Crystal & Space group & System & Theory & Result & measured \\
\hline
delafossite CuCoO2 & R-3m & (01-12) surface, no spin & DFT (r2SCAN) & surface energy 1.30 J/m² & - \\
antifluorite dipotassium oxide & - & - & DFT (r2SCAN) & density 2.43 g/cm³; energy above competing phases -194 meV/atom; cohesive energy 2.68 eV/atom & density 2.32 g/cm³ (CaF2 type), cohesive energy 2.73 eV per atom (atomization enthalpy at 298 K, from measured heats, thermochemical cycle) \\
lithium telluride Li3Te2 & P-1 & - & DFT (r2SCAN) & formation energy -1.02 eV per atom & - \\
magnesium vanadium oxide MgV5O12 & P1 & - & hybrid DFT (HSE06) & formation energy -2.54 eV per atom & - \\